InGaZnO₄ with an amorphous structure, O atom (bonded to 2 In, 1 Ga and 1 Zn; 3.32 Å from the defect) at an O vacancy holding one H (charge -1; as H on metal; the missing O was bonded to 1 In, 1 Ga and 1 Zn; nearest metals In at 1.5 Å, Ga at 1.6 Å, Ga at 2.6 Å, Ga at 3.5 Å and Ga at 3.6 Å) by r²SCAN (remark: such values missed their lab check; a learned potential made the glass; the structure isn't a minimum in HSE06; metals trap two of the electrons, and in HSE06 such forms are almost never as stable as charge +1) => C_Q(¹⁷O) 1.24 MHz, EFG asymmetry parameter η 0.55